Calculated properties

Ga₂TeSe in R3m, freestanding sheet, 1 layer / LDA (remark: doubtful: it includes the strain energy of another functional's geometry) / ΔEf: -0.35 eV per atom
Ba₂ZrSnO₆ in Fm-3m / WC / atomic volume: 14.3 Å3/atom
ZrHf₃O₈ in C222 / PBE / average electron effective mass: 0.65 m_0
TiP-type HfP in P63/mmc, Se substituting for P (site 2 of 2), 1 in 16 / r²SCAN+D3(BJ)-ATM+SOC / DOS within ~0.4 eV of EF: 0.298 states/eV per atom